At the DFT-PBEsol level, LiCaCoH6 (space group F-43m, #216) ((110) biaxial strain, ε = -1%) shows a static k value of 11.2.
According to DFT-PBEsol, BaPbHgO2Br2 (space group Cm) has a static k value of 15.8.
At the DFT (r2SCAN) level, Rb2HgGeSe4 (space group I-42m, #121) ((100) biaxial strain, ε = -0.5%) shows a static k value of 9.7.
According to DFT-PBEsol, CaTlO6Br (space group P312, #149) (remark: doubtful) has a static k value of 19.4.
At the DFT (r2SCAN) level, LuAlWO6 (space group P312, #149) shows a static k value of 22.6.
At the DFT (r2SCAN) level, NaP3 (space group I4/mcm) (remark: doubtful) shows a static k value of 18.9.
According to DFT-PBEsol, Ag2SrSnCl6 (space group R3, #146) has a static k value of 12.5.
According to DFT-PBEsol, YCd2AsO6 (space group R3, #146) has a static k value of 20.5.
According to DFT-PBEsol, Mg2Zn3Se3TeS (space group Cm, #8) (remark: doubtful) has a static k value of 9.3.
According to DFT-PBEsol, ilmenite-type zinc metatitanate ((0001) biaxial strain, ε = -1.2%) has a static k value of 24.4. As measured, unstrained ZnTiO3 (ilmenite, R-3) has a static permittivity of 21 (ceramic, microwave, about 10 GHz).
At the DFT-PBEsol level, KNaCdSe2 (space group I-4m2) (remark: doubtful) shows a static k value of 17.5.
According to DFT-PBEsol, SnO2 (space group Pbca) (remark: doubtful) has a static k value of 17.4. As measured, SnO2 (P42/mnm) has a static permittivity of 9 (ceramic).
At the DFT-PBEsol level, Zn2SnSiO6 (space group R3) shows a static k value of 18.0.
According to DFT (r2SCAN), Mg4ZnCdS6 (space group C2/m) (at 10 GPa) has a static k value of 14.9.
At the DFT-PBEsol level, SnGeSi2O8 (space group Cmm2, #35) shows a static k value of 14.8.
According to DFT-PBEsol, Ba4PI4Br (space group C2/m) (+1.6% biaxial strain in the (100) plane, other dimensions held) has a static k value of 9.9.